{"compound": "YScN2", "space_group": "P4/mmm", "system": "neutral N interstitial, 32-atom cell, from the pure elements", "method": "DFT-PBEsol", "remark": "doubtful: the cell isn't fully relaxed", "E_form [eV]": 1.72}
{"compound": "monoclinic Al2GaScO6", "space_group": "Cm, monoclinic", "system": "Vac_Al⁰ defect (site 1 of 2), 30 atoms per supercell, pure elements as reference", "method": "MACE-MPA-0+D3(BJ) (machine-learned potential)", "E_form [eV]": 12.90}
{"compound": "trigonal ordered In0.5Ga0.5Sb", "space_group": "P3m1, trigonal", "system": "Ga_i⁰ defect, 36 atoms per supercell, pure elements as reference", "method": "SevenNet-0+D3(BJ) (machine-learned potential)", "E_form [eV]": 1.01}
{"compound": "defect chalcopyrite In2HgTe4", "system": "Vac_In⁰ defect (site 1 of 2), 35 atoms per supercell, pure elements as reference", "method": "PET-OMat-S+D3(BJ) (machine-learned potential)", "E_form [eV]": 2.42}